DFT results

When the etch step (*O)3Si(CF3) + HCl(g) → (*O)3SiCl + CHF3(g) (HCl replacing CF3) on α-cristobalite SiO2(101) with 4.9 single silanols per nm² (1.63 nm² cell) is calculated with r2SCAN+rVV10 (remark: this method missed its lab check on barriers), the E_a (from the adsorbed state) is 2.63 eV.

When the etch step CHF3(g) → CHF (on 1 N) + 2 F (each on 1 Si), with the surface's Si-N parted, and Si-N and Si-N formed (CHF3 breaking its C-F bond) on bare β-Si₃N₄(0001) slab (computational cell spanning 1.50 nm² in the surface plane) is calculated with RPBE//r2SCAN+rVV10 (remark: not checked against measurements; the surface is metastable, as it has a lower form), the activation barrier with respect to the path's initial configuration is 0.20 eV, the relative TS energy (separated reactants = 0) is 0.14 eV and the E_a (reverse) is 4.75 eV.

We ran HSE06-D3(BJ)//r2SCAN+rVV10 on the reaction SiF4(g) → SiF3* + F* (dissociative adsorption) at two bonded surface atoms (bare Ge and bare Ge) on H-terminated Ge(110) except at the reaction site (cell cross-section 1.36 nm² parallel to the surface) (remark: r2SCAN+rVV10 missed its lab check on barriers; a higher saddle may lie on the way) and found that its E_a from the adsorbed state is 0.80 eV, its saddle-point energy relative to the separated reactants is 0.52 eV, its energy barrier of the reverse step is 1.15 eV and its overall energy barrier (largest rise from any state to a later one) is 0.80 eV.

When the reaction Si(SiH3)4(g) → Si(SiH3)3* + SiH3* (dissociative adsorption) at neighbouring atoms of two dimers in one row (bare Si and bare Si) on otherwise H-terminated Si(001)-(2×1) (cell cross-section 2.36 nm² parallel to the surface) is calculated with rev-vdW-DF2//r2SCAN+rVV10 (remark: r2SCAN+rVV10 missed its lab check on barriers; a lower path may exist), the E_a from the adsorbed state is 0.47 eV, the saddle-point energy relative to the separated reactants is -0.21 eV, the energy barrier of the reverse step is 2.62 eV and the overall energy barrier (largest rise from any state to a later one) is 0.47 eV.